Calculated properties

BaSrTi₂O₆ (space group P4/mmm, No. 123), under uniaxial strain of +0.5% in the [001] direction by GGA-PBE → lattice parameter a 3.983 Å, c lattice constant 8.012 Å, density ρ 5.443 g/cm3, avg. NN distance r_NN 2.148 Å, shortest Ba–neighbor distance in the first coordination shell 2.817 Å, longest Ba–X distance (X = first-shell neighbor) 2.874 Å
LuInGaAlO₆ (space group Cm, No. 8), under uniaxial strain of +2.4% in the [010] direction by GGA-PBE → lattice parameter a 12.00 Å, b-axis length 3.340 Å, c lattice constant 6.058 Å, density ρ 6.650 g/cm3, avg. NN distance r_NN 1.940 Å, shortest Lu–neighbor distance in the first coordination shell 2.210 Å
Li₂AgHF₂ (space group P-3m1, No. 164), biaxially strained by -1.5% in the (0001) plane by GGA-PBEsol → lattice parameter a 2.862 Å, c lattice constant 8.208 Å, density ρ 4.585 g/cm3, avg. NN distance r_NN 2.067 Å, shortest H–neighbor distance in the first coordination shell 2.035 Å, longest H–X distance (X = first-shell neighbor) 2.035 Å
Ti₄VCN₄ (space group R3m, No. 160), biaxially strained by +1.5% in the (0001) plane by GGA-PBE → lattice parameter a 3.045 Å, c lattice constant 36.31 Å, density ρ 5.304 g/cm3, avg. NN distance r_NN 2.125 Å, shortest N–neighbor distance in the first coordination shell 2.102 Å, longest N–X distance (X = first-shell neighbor) 2.162 Å
InGa₂Al₃N₆ (space group P3m1, No. 156) by GGA-PBE → lattice parameter a 3.224 Å, c lattice constant 15.82 Å, density ρ 4.891 g/cm3, avg. NN distance r_NN 1.937 Å, shortest Ga–neighbor distance in the first coordination shell 1.975 Å, longest Ga–X distance (X = first-shell neighbor) 1.976 Å
GaAlPSb (space group P3m1, No. 156), biaxially strained by +1% in the (0001) plane by GGA-PBEsol → lattice parameter a 4.123 Å, c lattice constant 6.736 Å, density ρ 4.177 g/cm3, avg. NN distance r_NN 2.455 Å, shortest P–neighbor distance in the first coordination shell 2.374 Å, longest P–X distance (X = first-shell neighbor) 2.478 Å
rock-salt LaAs (space group Fm-3m), at 4 GPa by GGA-PBEsol → lattice parameter a 6.011 Å, density ρ 6.540 g/cm3, avg. NN distance r_NN 3.005 Å, shortest La–neighbor distance in the first coordination shell 3.005 Å, longest La–X distance (X = first-shell neighbor) 3.005 Å, volume change -4.915 %; vs expt.: LaAs (rock salt, Fm-3m) at ambient pressure: a = 6.14 Å
HfPtSe2Te2 (space group P2/m), at 1 GPa by r2SCAN+D3(BJ) → lattice parameter a 6.373 Å, b-axis length 3.824 Å, c lattice constant 6.720 Å, density ρ 8.438 g/cm3, avg. NN distance r_NN 2.628 Å, shortest Se–neighbor distance in the first coordination shell 2.563 Å